formula	space group	case	functional	remark	result
Ca5Ga2N4	Cmce	-	WC	doubtful: it includes the strain energy of another functional's geometry	formation energy from the elements -1.07 eV/atom
Y2Cu3Si	Pmm2	-	r2SCAN	-	density of electronic states g(E) within roughly 0.4 eV on either side of the Fermi level 0.560 states/eV per atom
InCu3Ga4O8	Pmm2, #25	zinc substitutional on gallium (site 1 of 2), 1 out of 8	MACE-MPA-0 (machine-learned potential)	-	substitution energy E_sub 1.24 eV
Heusler Rh2NiSn(110) surface	-	t_film = 4.3 Å	r2SCAN	-	calculated electronic band gap 0.00 eV